Q: What does r2SCAN+rVV10 on r2SCAN geometries give for an excess Ir atom in non-crystalline Sc₂O₃ (q = -1 e, Fermi level in mid-gap, arithmetic mean over the global-minimum sites of the cells) (remark: not checked against measurements; a learned potential made the glass)?
A: The solution energy (against bulk Ir) is 3.82 eV and the solution energy (against a free Ir atom) is -3.75 eV.